First-principles data

Crystal	Space group	Case	Method	Remark	Result
pristine Mo(110)	-	Cl atom (bonded to 3 Mo of the surface) of the adsorbed product of the step HfCl4 → HfCl3* + Cl*, adsorbed at an areal density of 0.89/nm²	r2SCAN ΔSCF on r2SCAN+rVV10 geometries	not checked against measurements; the product may have lower forms	Cl 2p3/2 binding energy shift relative to Cl bonded to Hf in gas-phase HfCl4 (work function of the adsorbate-free surface added) -2.11 eV; initial-state contribution to the Cl 2p3/2 core-level shift relative to Cl bonded to Hf in gas-phase HfCl4, with the work function of the adsorbate-free surface added 0.85 eV; Cl 2p3/2 final-state shift (screening part only) vs. Hf-bonded Cl in HfCl4(g), after adding the adsorbate-free surface work function -2.96 eV
a Si dangling bond (backed by two N and one O) near the interface of Si4O5N2 on Si(001)	-	1.9 Å into the amorphous Si4O5N2 from interface 1, total charge 0, reaction: Si• + H2 → Si-H + H	r2SCAN + harmonic transition-state theory	one path at one site in one model; only H's modes are counted; no tunnelling; not checked against measurements	hydrogen-to-deuterium isotope effect on the forward reaction rate at 125 °C 4.4; hydrogen-to-deuterium isotope effect on the forward reaction rate at 400 °C 2.8; reverse H/D kinetic isotope effect at 125 °C 2.0; reverse H/D kinetic isotope effect at 400 °C 1.7
the aqueous cleavage of the Si-O bond of SiF3-OB(OH)3⁻ (a cluster model of borosilicate glass) by HF with H3O⁺	-	3 further explicit waters, etchant at 1 mol/L, its parts already together, associative path	ωB97M-V/C-PCM//B3LYP-D4	this method missed its lab check; in ωB97M-V/SMD it lies below a neighboring minimum, so is no barrier from that side	relative free energy of the second transition structure (H transfer) at 25 °C, with the sum of the isolated reactants set to zero -46.9 kJ mol⁻¹
the transition state of the gas-phase protolysis Ru(C2H5)Cp(CO)2 + HCOOH → Ru(C2H5)(HCOO)(CO)2 + CpH	-	singlet path	ωB97X-V	-	breaking ruthenium–carbon bond distance 2.41 Å; Mayer bond order for the Ru-C bond being cleaved 0.72; breaking hydrogen–oxygen bond distance 1.26 Å; Mayer bond order for the H-O bond being cleaved 0.42; interatomic distance R(Ru-O) of the incipient bond 2.16 Å; MBO of the forming Ru–O bond 0.37
bare m-HfO2(-111) surface	-	ordered monolayer of the thiol C12H10S (R-SH → RS* + H*, R = biphenyl-4-yl, H* on a surface anion), Γ = 4.58 molecules nm⁻², 2/cell	rev-vdW-DF2	this kind of calculation missed its lab check; such tilts were far too large; protons moved, so the layer isn't quite the equation's product	average tail tilt angle from the surface normal 19 °
InGaZnO4	P2/m	Li atom occupying a Zn lattice site, cation-ordered structure, total magnetic moment 2 μB for q = +1 and 1 μB for q = 0	DFT-HSE06	such values missed their lab check	effective mode energy in charge state +1, one-dimensional +1/0 configuration coordinate 27 meV; ΔE_rel at q = 0, initial geometry q = +1 1.16 eV; HR factor, q = 0, starting at the q = +1 geometry 31; effective mode energy in charge state 0, one-dimensional +1/0 configuration coordinate 33 meV; emission bandwidth at 0 K for electron capture by a center of charge +1 0.52 eV
contact between the (111) face of face-centered cubic copper and the (0001) face of NbSi2 in the C40 structure	-	from bottom to top, interface supercell of 4:1 surface cells, strain no more than 2.7%, close-packed rows 28° off those of the crystal before	DFT-r2SCAN	an idealized interface	Bader charge transfer per unit area, bottom Cu (positive when this Cu donates electrons) -1.9 e/nm²; net Bader charge per unit area of the upper NbSi2 1.9 e/nm²
pre-reaction adduct of MoOF4 with Si(OH)2(OSiH3)2 on the gas-phase route to MoO(OSi(OH)(OSiH3)2)F3 + HF	-	singlet; second reactant: a molecular model of a geminal silanol; surface modeled: silica	ωB97X-D3(BJ)	-	entropy minus the summed entropies of the isolated reactants, all at 1 bar and 298 K -182.4 J/(mol K); sum of Hirshfeld charges on the atoms of the first reactant -0.09 e